First-principles data

1. Sc₆Zn₅Sn [Cmmm, orthorhombic], (010) surface plane, 7.1 Å thick film: DFT (r2SCAN) density of states within about 0.2 eV of the Fermi level 0.915 states/eV per atom
2. Zr2CoSi [Pmc21], (010) surface, 10.6 Å film: hybrid DFT (HSE06) density of states within about 0.2 eV of the Fermi level 0.689 states/eV per atom
3. Sc₄HfRu [P4/mmm, tetragonal], (110) surface plane, 4.5 Å thick film: DFT (PBEsol) density of states within about 0.2 eV of the Fermi level 1.278 states/eV per atom
4. AuCu₂Zn [I4/mmm, tetragonal], (100) surface plane, 3.8 Å thick film: DFT (PBEsol) (remark: doubtful: the k-mesh, or the interpolation on it, may be too coarse) density of states within about 0.2 eV of the Fermi level 0.438 states/eV per atom
5. Y₂RhNiAl, film, in (100) orientation,, slab thickness of about 8 Å, indexed in the ordered cell, Al atoms nearest the surface replaced with Zn: BEEF-vdW density of states within about 0.2 eV of the Fermi level 0.777 states/eV per atom
6. Hf₃PtAl₃Ge₂ [P6̄2m, hexagonal], (101̄0) surface plane, 17.6 Å thick film: r²SCAN+SOC density of states within about 0.2 eV of the Fermi level 0.486 states/eV per atom
7. Ta5Mo [P-3m1]: DFT (r2SCAN) density of states within about 0.2 eV of the Fermi level 1.056 states/eV per atom
8. Sr2AlO4 [I4/mmm], (001) surface, 12.4 Å film: DFT (PBEsol) density of states within about 0.2 eV of the Fermi level 1.089 states/eV per atom
9. Pd5Ni [P4/mmm], (110) surface, 3.8 Å film: DFT (LDA) (remark: doubtful) density of states within about 0.2 eV of the Fermi level 2.120 states/eV per atom, spin polarisation near the Fermi level -30.38 %
10. PtPdCu₂, film, in (110) orientation,, ≈8 Å thick, Cu → Ag substitution at the outermost Cu sites: DFT (LDA) density of states within about 0.2 eV of the Fermi level 1.039 states/eV per atom
11. copper germanide [I4/mmm, tetragonal], (100) surface plane, 14.7 Å thick film: hybrid DFT (HSE06) (remark: doubtful) density of states within about 0.2 eV of the Fermi level 0.317 states/eV per atom
12. CsRh₂As₂ [I4/mmm, tetragonal], (101) surface plane, 11.5 Å thick film: DFT (PBEsol) density of states within about 0.2 eV of the Fermi level 0.483 states/eV per atom
13. VSn₂ [P6₂22, hexagonal], (0001) surface plane, 9.7 Å thick film: hybrid DFT (HSE06) density of states within about 0.2 eV of the Fermi level 0.369 states/eV per atom, spin polarisation near the Fermi level -50.83 %, largest spin moment on one atom 2.727 μB
14. Sc₄NS [C2/m, monoclinic]: DFT (r2SCAN) density of states within about 0.2 eV of the Fermi level 0.573 states/eV per atom
15. Ru₅PdGa₆ [Immm, orthorhombic], (001) surface plane, 6.4 Å thick film: r²SCAN+rVV10+SOC (remark: doubtful) density of states within about 0.2 eV of the Fermi level 0.943 states/eV per atom
16. Sc₂Pt₂In [P4/mbm, tetragonal]: hybrid DFT (HSE06) (remark: doubtful) density of states within about 0.2 eV of the Fermi level 0.430 states/eV per atom
17. V₂W [P3̄m1, trigonal], (101̄0) surface plane, 14.7 Å thick film: DFT (r2SCAN) density of states within about 0.2 eV of the Fermi level 1.225 states/eV per atom
18. TiSn₂ [Fddd, orthorhombic], (010) surface plane, 9.7 Å thick film: HSEsol density of states within about 0.2 eV of the Fermi level 0.477 states/eV per atom
19. NiTa₂Se₆ [C2/m, monoclinic]: rVV10 density of states within about 0.2 eV of the Fermi level 0.198 states/eV per atom
20. LaAgZn2 [Fm-3m], (110) surface, 9.7 Å film: r²SCAN+SOC density of states within about 0.2 eV of the Fermi level 0.765 states/eV per atom
21. TiAl₅ [C2/m, monoclinic]: DFT (PBEsol) density of states within about 0.2 eV of the Fermi level 0.696 states/eV per atom
22. CoPd₃Ni₄ [I4/mmm, tetragonal]: DFT (PBEsol) density of states within about 0.2 eV of the Fermi level 1.375 states/eV per atom, spin polarisation near the Fermi level -72.28 %, shear modulus (Hill average) 91.18 GPa, Young's modulus (Hill average) 239.6 GPa, elastic constant C11 296.6 GPa, elastic constant C12 169.9 GPa
23. Cu₂Sn₃ [R3̄c, rhombohedral]: DFT (LDA) density of states within about 0.2 eV of the Fermi level 0.423 states/eV per atom
24. Sc3Pd2Zn, (110) film, about 9 Å thick, with Au for the outermost Pd: DFT (PBEsol) density of states within about 0.2 eV of the Fermi level 0.905 states/eV per atom
25. Sc₂As [P4/nmm, tetragonal], (100) surface plane, 11.8 Å thick film: HISS+SOC density of states within about 0.2 eV of the Fermi level 0.713 states/eV per atom
26. PdCu₄Zn₅ [P4/mmm, tetragonal], (110) surface plane, 6.3 Å thick film: DFT (r2SCAN) density of states within about 0.2 eV of the Fermi level 0.312 states/eV per atom
27. La₂Ir₂Pt₂P₃ [I4̄m2, tetragonal], (100) surface plane, 8.2 Å thick film: optB88-vdW density of states within about 0.2 eV of the Fermi level 0.522 states/eV per atom
28. CaBe2Ge2-type SrPd₂Sb₂, (100) surface plane, 11.6 Å thick film: r²SCAN+SOC density of states within about 0.2 eV of the Fermi level 0.463 states/eV per atom
29. BaPdAg₂In₄ [R3̄m, rhombohedral], (101̄0) surface plane, 6.7 Å thick film: hybrid DFT (HSE06) density of states within about 0.2 eV of the Fermi level 0.335 states/eV per atom
30. Ba₂CuZn [R3m, rhombohedral], (112̄0) surface plane, 4.5 Å thick film: vdW-DF density of states within about 0.2 eV of the Fermi level 0.606 states/eV per atom
31. Nb₂MoCo [P4/mmm, tetragonal], (110) surface plane, 6.7 Å thick film: DFT (PBEsol) density of states within about 0.2 eV of the Fermi level 1.097 states/eV per atom, spin polarisation near the Fermi level 0.97 %, largest spin moment on one atom 0.898 μB
32. Ir6NiGa5 [Immm], (001) surface, 6.4 Å film: DFT (r2SCAN) density of states within about 0.2 eV of the Fermi level 0.590 states/eV per atom, spin polarisation near the Fermi level 0.06 %, largest spin moment on one atom 0.607 μB